Computed values

formula; space group; case; theory; remark; calculated band gap Eg [eV]; experiment
BaFe2SnO6; R3, #146; -; LDA; -; 0.26; -
cubic ZnS; -; -; HSE06@PBE; -; 3.41; band gap 3.66 eV (zincblende, 300 K, direct)
LiPtInGa; F-43m, #216; lattice fixed to that of LiPtAgGa; LDA; -; 0.00; -
ordered W0.5Mo0.5O3; P4/nmm, #129; +1.5% equibiaxial strain in (001); PBEsol; doubtful: the gap is so narrow that the bands may be crossed or inverted; 0.13; -
BeZnSnGeP4; I-4, #82; -; r²SCAN; -; 1.31; -
ordered Mg0.5Zn0.5Se; P3m1, #156; +1.6% equibiaxial strain in (0001); LDA (VWN); -; 1.32; -
K4AlTaCl12; R-3m, #166; under biaxial strain of +2.4% in the (10-10) plane, other dimensions fixed; HSE06@PBE; -; 2.96; -
ZrTi5N4O6; Cm, #8; +0.5% equibiaxial strain in (001); PBE; -; 1.68; -
Ga2TiO5; C2/c, #15; +1.6% strain applied along the [010] axis; PBE0; -; 4.65; -
GaAl2Sb3; P3m1; -2.4% uniaxial strain along [0001]; r²SCAN; -; 0.51; -
ordered Ta0.5Nb0.5P; Pmm2, #25; under biaxial strain of -3% in the (001) plane, other dimensions fixed; LDA; -; 0.00; -
Sb2Se3; Pnma; -3% uniaxial strain along [001]; HSE06@PBE; -; 1.07; unstrained Sb2Se3 (Pnma): band gap 1.2 eV (300 K)
BiSbSe2Te; R3m, #160; -; HSE06@PBE; -; 0.70; BiSbSe2Te (phase not stated): band gap 0.3 eV (single crystal, approximate, bulk gap of topological insulator)
ordered WS0.75Se1.25; P3m1, #156; -2% equibiaxial strain in (0001); GFN1-xTB (tight binding); doubtful: it relaxed to a cell whose proportions differ from the given one's by over 8%; 1.27; -
Te; Pm-3m, #221; -2% strain applied along the [110] axis; PBEsol; -; 0.00; unstrained Te (hexagonal, P3121): band gap 0.33 eV
WMoN2; P3m1; +3% biaxial strain in the (0001) plane, other dimensions held; r²SCAN; -; 0.00; -